DFT results

B2 YCu, neutral Y-site vacancy, 32-atom cell; r²SCAN; density of states within about 0.4 eV of the Fermi energy: 0.660 states/eV per atom
Al₄N₂SbP in Pm, neutral Al-site vacancy (site 1 of 4), 32-atom cell; r²SCAN; density of states within about 0.4 eV of the Fermi energy: 0.155 states/eV per atom
ZnSnAs₂ in R3m, Te at the As position (next to 1 Sn and 3 Zn), 1 in 14; r²SCAN; density of states within about 0.4 eV of the Fermi energy: 0.136 states/eV per atom
Ni₃SnPbS₂ in R3̄m; r²SCAN (remark: doubtful); density of states within about 0.4 eV of the Fermi energy: 0.451 states/eV per atom
Si3CGe2 in Cm, B substituting for C (site 2 of 2), 25% B; GGA-PBEsol; density of states within about 0.4 eV of the Fermi energy: 0.122 states/eV per atom
FePd₄ in R3̄m; AM05; density of states within about 0.4 eV of the Fermi energy: 1.183 states/eV per atom; spin polarization near the Fermi level: -23.24 %; max. atomic spin moment ms: 3.041 Bohr magnetons
Ti4NbN5 in Immm, O substituting for N (site 3 of 3), 10% O; LAK; density of states within about 0.4 eV of the Fermi energy: 0.418 states/eV per atom
Ni₂GeSi in P2₁/m, Zn at the Si position, 1 in 8; GGA-PBE; density of states within about 0.4 eV of the Fermi energy: 0.287 states/eV per atom
MoB₂ in P6₃/mmc; GGA-PBEsol; density of states within about 0.4 eV of the Fermi energy: 0.291 states/eV per atom
ZrV₂ in I4₁/amd, Ta at the Zr position, under +2.4% of biaxial strain in the (001) plane, 25% Ta; WC; density of states within about 0.4 eV of the Fermi energy: 1.650 states/eV per atom
Nb₃W₂C₂N₃ in P3m1, neutral C-site vacancy (site 1 of 2), 40-atom cell; GGA-PBE; density of states within about 0.4 eV of the Fermi energy: 0.275 states/eV per atom
hexagonal close-packed Ru, Co at a substitutional site, 6.25% Co; revPBE; density of states within about 0.4 eV of the Fermi energy: 0.927 states/eV per atom